First-principles data

Formula & Symmetry & Functional & Result \\
\hline
C14 Laves phase Cd₂Yb & - & DFT-r2SCAN & root-mean-square displacement of Yb along one axis at 0 K 0.039 angstrom; root-mean-square displacement of Cd along one axis at 0 K 0.044 angstrom \\
BaSrPdF6 & Aea2 & DFT-r2SCAN & root-mean-square displacement of Ba along one axis at 0 K 0.038 angstrom; root-mean-square displacement of Sr along one axis at 0 K 0.042 angstrom; root-mean-square displacement of Pd along one axis at 0 K 0.039 angstrom; root-mean-square displacement of F along one axis at 0 K 0.069 angstrom \\
MoScSr₂O₆ & #14 & r²SCAN+U & root-mean-square displacement of Sr along one axis at 0 K 0.042 angstrom; root-mean-square displacement of Sc along one axis at 0 K 0.039 angstrom; root-mean-square displacement of Mo along one axis at 0 K 0.030 angstrom; root-mean-square displacement of O along one axis at 0 K 0.060 angstrom \\
Sn₃AuBa & #107 & DFT-r2SCAN & root-mean-square displacement of Ba along one axis at 0 K 0.045 angstrom; root-mean-square displacement of Au along one axis at 0 K 0.039 angstrom; root-mean-square displacement of Sn along one axis at 0 K 0.041 angstrom \\